First-principles data

## MgIn5Sn4 (P4/mmm)
DFT (r2SCAN) results
resistivity times mean free path along worst axis: 9.29 ×10⁻¹⁶ Ω m²

## Ag2Pb2NpO6 (C2/m)
DFT (r2SCAN) results
volume: 20.1 Å³/atom

## CeNiP (P6_3/mmc)
DFT (r2SCAN) results
absorption of a small sphere in water (400 to 700 nm): 17 μm²/μm³
absorption of a small sphere in water (700 to 1350 nm): 4.3 μm²/μm³

## Mn4As3 (C2/m)
DFT (r2SCAN) results
bulk modulus: 66 GPa

## CaIr2Si2 (P4/nmm)
DFT (r2SCAN) results
colour CIELAB (L*): 78
colour CIELAB (a*): 1
colour CIELAB (b*): 5
colour CIELAB (C*): 5

## CuMg2TeO6 (P1)
r²SCAN+U results
formation energy: -1.90 eV/atom

## ScMgGe (P-62m)
DFT (r2SCAN) results
volume: 19.6 Å³/atom

## Y3PdGe2 (Pnma)
DFT (r2SCAN) results
electrons per atom (filled shells, Ge 4p): 3.3
band centre from the Fermi level (filled shells, Ge 4p): -2.26 eV

## Ni7Pd3 (C2/m)
DFT (r2SCAN) results
formation energy: 0.04 eV/atom

## NaMg3(HAsO4)2(AsO4) (C2/c)
DFT (r2SCAN) results
field gradient Vzz (Na): 1.89 ×10²¹ V/m²
field gradient's asymmetry (Na): 0.48
quadrupole coupling size (Na): 4.74 MHz
highest NQR line (Na): 2.46 MHz
field gradient Vzz (H): 1.25 ×10²¹ V/m²
field gradient's asymmetry (H): 0.41

## MoNi3P2 (Pmc2_1)
DFT (r2SCAN) results
colour CIELAB (L*): 76
colour CIELAB (a*): 1
colour CIELAB (b*): 1
colour CIELAB (C*): 2

## BaSn2O2(OH)2 (P21/m)
hybrid DFT (HSE06) results
calculated band gap: 2.65 eV

## CaH2P4O12 (P2_1/c)
DFT (r2SCAN) results
mean Bader basin volume (Ca): 12.0 Å³
mean Bader basin volume (H): 1.2 Å³
mean Bader basin volume (P): 2.9 Å³
mean Bader basin volume (O): 17.5 Å³

## MnHf4(PO4)6 (R-3)
r²SCAN+U results
mean electron effective mass: 17.00 m_e

## KLiCrO4 (Pna2_1)
DFT (r2SCAN) results
elastic constant (C11): 51.2 GPa
elastic constant (C12): 21.9 GPa
elastic constant (C13): 20.7 GPa
elastic constant (C22): 47.6 GPa
elastic constant (C23): 19.9 GPa
elastic constant (C33): 53.6 GPa

## Ba2MnCrO6 (C2/m)
r²SCAN+U shifted to the HSE06 gap results
refractive index at long wavelengths: 2.14
electronic permittivity: 4.59
refractive index at 589 nm: 2.23
birefringence at long wavelengths: 0.267
birefringence at 589 nm: 0.325
onset of direct absorption at 1 per μm: 2.69 eV

## Y3Au2Zn3 (Cmcm)
DFT (r2SCAN) results
electrons per atom (filled shells, Y 4d): 2.3
band centre from the Fermi level (filled shells, Y 4d): -2.10 eV
electrons per atom (filled shells, Au 5d): 9.6
band centre from the Fermi level (filled shells, Au 5d): -5.14 eV
electrons per atom (filled shells, Zn 3d): 9.9
band centre from the Fermi level (filled shells, Zn 3d): -7.40 eV

## La10Sn3Te3 (P-62m)
DFT (r2SCAN) results
mean Bader charge (La): 1.03 e
mean Bader charge (Sn): -1.90 e
mean Bader charge (Te): -1.51 e

## Y2Co2Ga (Immm)
DFT (r2SCAN) results
volume: 18.9 Å³/atom

## GdPd2Ge (Pnma)
DFT (r2SCAN) results
mean Bader charge (Gd): 1.63 e
mean Bader charge (Pd): -0.73 e
mean Bader charge (Ge): -0.16 e

## Ti2Ta3Rh (C2/m)
DFT (r2SCAN) results
mean Bader basin volume (Ti): 11.1 Å³
mean Bader basin volume (Ta): 19.1 Å³
mean Bader basin volume (Rh): 20.9 Å³

## Pt5Sn2 (P4/mmm)
DFT (r2SCAN) results
nearest neighbours (Pt–Sn): 2.70 Å
nearest neighbours (Pt–Pt): 2.83 Å

## AgInBi2 (P4/mmm)
r²SCAN+rVV10 results
band centre from the Fermi level (filled shells, Bi 6s): -10.93 eV
electrons per atom (filled shells, Bi 6p): 3.2
band centre from the Fermi level (filled shells, Bi 6p): -3.11 eV

## Sc2Ni6B (R-3m)
DFT (r2SCAN) results
formation energy: -0.49 eV/atom

## Mg2CoAuN (P4/mmm)
DFT (r2SCAN) results
electrons per atom (filled shells, Co 3d): 7.7
band centre from the Fermi level (filled shells, Co 3d): -2.48 eV
electrons per atom (filled shells, Au 5d): 9.8
band centre from the Fermi level (filled shells, Au 5d): -5.00 eV
electrons per atom (filled shells, N 2p): 4.7
band centre from the Fermi level (filled shells, N 2p): -4.95 eV

## Sr2NpVO6 (P21/c)
DFT (r2SCAN) results
elastic constant (C44): 72.1 GPa
elastic constant (C55): 61.7 GPa
elastic constant (C66): 67.3 GPa
elastic constant (C15): 1.1 GPa
elastic constant (C25): -0.5 GPa
elastic constant (C35): 3.5 GPa

## C7H6AgI2NS (P2_1/c)
r²SCAN+rVV10 results
formation energy: -0.06 eV/atom

## Na4OsN3 (Cc)
DFT (r2SCAN) results
net magnetic moment: 0.00 μB/atom

## Ni12ZnSb3 (P4/mmm)
DFT (r2SCAN) results
nearest neighbours (Ni–Ni): 2.49 Å
nearest neighbours (Ni–Zn): 2.49 Å
nearest neighbours (Ni–Sb): 2.57 Å

## LaV3O9 (C2221)
r²SCAN shifted to the HSE06 gap results
refractive index at 589 nm (along a): 2.09
refractive index at 589 nm (along b): 2.07
refractive index at 589 nm (along c): 1.97

## C16H8N6 (P2_1/c)
r²SCAN+rVV10 shifted to the HSE06 gap results
refractive index at 589 nm (at 34° from c): 1.61
refractive index at 589 nm (at 36° from a): 2.09
refractive index at 589 nm (along b): 2.16

## EuCuO2 (R-3m)
DFT (r2SCAN) results
elastic constant (C11): 155 GPa
elastic constant (C12): 63.0 GPa
elastic constant (C13): 78.0 GPa
elastic constant (C33): 235 GPa
elastic constant (C44): 10.4 GPa
elastic constant (C14): 0.4 GPa